First-principles data

trimethylsiloxy-functionalized α-cristobalite SiO₂(101) (2.4 OSiMe3 and 2.4 OH per nm²) with adsorbed CF₃, coverage 0.61 per nm², reacted: split into C2H3F2 (with CH3 from the surface, unbound) and F (on Si), 1 C-F bond opened / r2SCAN+rVV10 (remark: not checked against measurements; one of several forms of this termination; other products may be lower) / reactive adsorption energy from the gas (negative if exothermic): -2.29 eV
a free-standing (110) film of 6 cation layers cut from polar orthorhombic (Pca21) Hf0.5Zr0.5O2, polar axis c, Hf and Zr in alternate planes, bare / one-shot HSE06 on r2SCAN+rVV10 orbitals and geometries (remark: not checked against measurements; the k-mesh can miss a band edge) / ionisation energy (mean of both faces): 6.62 eV / electron affinity (mean of both faces): 1.38 eV / computed band gap (counting any surface states): 5.24 eV
pristine Rh(111), O atom (bonded to C and Si, and to Rh of the surface) of intact adsorbed SiMe3(OMe), surface coverage 1.01 nm⁻² / RPBE ΔSCF on r2SCAN+rVV10 geometries (remark: its lab check passed, but had no case like this) / core-level O 1s binding energy (from the Fermi level, calibrated to one measured line): 532.20 eV
gaseous TiCl(NMe2), name: chloro(dimethylamido)titanium / ωB97X-D3(BJ) / Hirshfeld charge on the Ti atom: 0.41 e / Hirshfeld charge on the Cl atom: -0.29 e / Hirshfeld charge on the dimethylamido ligand: -0.11 e / Hirshfeld spin population on the Ti atom: 1.91 / Hirshfeld spin population on the Cl atom: 0.02 / Hirshfeld spin population on the dimethylamido ligand: 0.07